Calculated properties

At the LDA level, ReSnS2Se2 [P-3m1] shows a mean density of states in a window of roughly ±0.2 eV centred on E_F of 0.733 states/eV per atom, a spin polarization around the Fermi energy of 24.39 % and a max. atomic spin moment m_s of 0.486 Bohr magnetons. At the PBEsol level, Mg8Al [I4/mmm] shows a mean density of states in a window of roughly ±0.2 eV centred on E_F of 0.396 states/eV per atom, a polycrystalline shear modulus in the Voigt-Reuss-Hill approximation of 21.68 GPa, a Hill-averaged Young's modulus of 55.20 GPa, a second-order elastic constant C11 of 74.61 GPa, a second-order elastic constant C12 of 15.20 GPa and a second-order elastic constant C13 of 31.16 GPa. At the r2SCAN+D3(BJ) level, rhombohedral TiSe2 [R-3m, No. 166] (8 GPa) shows a mean density of states in a window of roughly ±0.2 eV centred on E_F of 0.291 states/eV per atom and a mean magnitude of the group velocity on the Fermi surface of 4.860 10⁵ m/s. At the LDA level, cubic Sc2Pd6B [Fm-3m, No. 225] shows a mean density of states in a window of roughly ±0.2 eV centred on E_F of 0.713 states/eV per atom. According to r²SCAN, tetragonal WRuCu [I4mm, No. 107] (under biaxial strain of -1% in the (110) plane) has a mean density of states in a window of roughly ±0.2 eV centred on E_F of 0.911 states/eV per atom, a mean magnitude of the group velocity on the Fermi surface of 2.241 10⁵ m/s, a strain energy per atom of 5.118 meV atom⁻¹ and an average in-plane normal stress (+ tensile, − compressive) of -5.799 GPa. At the OFR2 level, orthorhombic VPdAu [Pmmm, No. 47] shows a mean density of states in a window of roughly ±0.2 eV centred on E_F of 0.740 states/eV per atom. According to r²SCAN, trigonal PtIrNi [P3m1, No. 156] (cell parameters taken from PtCoNi) has a mean density of states in a window of roughly ±0.2 eV centred on E_F of 1.475 states/eV per atom. At the rVV10 level, rhombohedral Bi3S4 [R-3m, No. 166] shows a mean density of states in a window of roughly ±0.2 eV centred on E_F of 0.361 states/eV per atom, a second-order elastic constant C11 of 59.89 GPa, a second-order elastic constant C12 of 60.91 GPa, a second-order elastic constant C13 of 28.79 GPa, a second-order elastic constant C33 of 39.44 GPa and a second-order elastic constant C44 of 19.19 GPa.